ordered In0.25Sc0.75N [P-6m2, no. 187], applied [11-20]–[0001] shear of +0.75% / DFT-PBE / average electron effective mass 0.25 mₑ
4H-SiC, -1.5% (0001) biaxial strain / DFT-PBE / average electron effective mass 0.35 mₑ [experiment: unstrained SiC (4H, P63mc): electron mass 0.36 m_e (conductivity)]
MgGe2TeO6 [Fm-3m, no. 225] / HSE06@PBE / calculated minimum direct band gap 3.574 eV
2H-WSe2 [P63/mmc] / PBE0@PBE / calculated band-gap energy 1.9 eV [experiment: band gap 1.2 eV (layer-type)]